Computed values

At the optB88-vdW//r²SCAN+rVV10 level, the reaction [C4H12NSi]* + Mo(NtBu)2(NMe2)2 → NMe2* + [C4H12NSi]Mo(NtBu)2(NMe2)* (Mo(NtBu)2(NMe2)2 = bis(tert-butylimido)bis(dimethylamido)molybdenum) at a full inhibitor layer of bis(dimethylamino)dimethylsilane (bound by SiMe2(NMe2)2 → SiC4H12N* + C2H6N*; 1.1 per nm²) on clean TiN(100) surface (in-plane cell area 1.78 nm²) (remark: not checked against measurements; its electronic state is in doubt) shows a transition-state energy relative to the separated reactants of 1.78 eV and a reaction barrier from the adsorbed state of 2.85 eV.

At the RPBE on rescaled r²SCAN geometries level, cleavage fracture on (101) planes in tetragonal molybdenum disilicide (I4/mmm) (C11b crystal, decohesion between two silicon planes initially 0.98 Å apart) (remark: not checked against measurements) shows a Griffith work of fracture after relaxation in a 1×1 in-plane cell (both fracture surfaces together) of 4.07 J/m^2, a rigid W_sep (both faces together, unrelaxed) of 4.36 J/m^2 and a maximum traction under rigid separation (estimated at the r2SCAN peak-traction opening) of 35.2 GPa.

According to r²SCAN+rVV10, the reaction Mo(NtBu)2(NMe2)2 → Mo(NtBu)2(NMe2)* + NMe2* (Mo(NtBu)2(NMe2)2 = bis(tert-butylimido)bis(dimethylamido)molybdenum) on bare TiSi2(001) in the C54 phase (in-plane cell area 1.57 nm²) (remark: not checked against measurements; other bonds change too; the slab has a lower form) has a ΔE_r for forming the adsorbed products from the non-interacting reactants, with the surface annealed of -4.95 eV.

According to ωB97M-V//ωB97X-D3(BJ), gaseous Ga(OMe) (name: methoxogallium) has a weight of O-centered 2p orbitals in the vertical-ionization hole orbital of 45 %, a weight of Ga-centered 4s orbitals in the vertical-ionization hole orbital of 31 %, a weight of Ga-centered 4p orbitals in the vertical-ionization hole orbital of 10 %, a weight of H-centered 1s orbitals in the vertical-ionization hole orbital of 7 %, a weight of C-centered 2p orbitals in the vertical-ionization hole orbital of 4 % and a hole-orbital RMS radius (vertical ionisation) of 1.9 angstrom.

At the HSE06 + Boltzmann transport with a constant mean free path level, hexagonal Ru1 Si1 Zr1 (P-62m) (structure optimized with r2SCAN) (remark: the same calculation in r2SCAN missed its lab check; so anisotropic that a polycrystal's value can lie far from the mean) shows an apparent carrier concentration from the magnitude of the mean Hall coefficient at 295 K of 1.57 ×10²² cm⁻³ and a μ_H(295 K) per nm of mean free path of 2.54 cm² V⁻¹ s⁻¹.

According to DFT-r2SCAN, an extra Zn atom in amorphous CaMgSi2O6 (charge +2, mean over cells) (remark: not checked against measurements; a learned potential made the glass) has a migration energy barrier to a distance of 10 Å, referenced to the lowest site of 2.01 eV.

According to ωB97X-D3(BJ), gaseous Htfac⁺ (doublet, rearranged, cation of: trifluoroacetylacetone (enol)) has a minimum interatomic separation between C and F of 1.315 angstrom, a shortest C-C distance of 1.460 Å, a minimum interatomic separation between C and O of 1.221 angstrom and a minimum interatomic separation between C and H of 1.094 angstrom.

At the DLPNO-CCSD(T)/CBS//B3LYP-D4 plus ωB97M-V/SMD solvation level, F⁻-induced Si–N bond scission in SiF3-N(SiH3)2 (a cluster representing silicon nitride) in water (3 added explicit waters, c(etchant) = 1 mol/L, along the associative path) (remark: this method missed its lab check; ωB97M-V's Si-N barriers are far below those from measured etch rates) shows a Δ‡G at 25 °C (greatest increase from the reactants or any preceding local minimum) of 76.4 kJ mol⁻¹ and a log₁₀(k_TST/s⁻¹) per bond (25 °C, [etchant] = 1 M) of -0.6.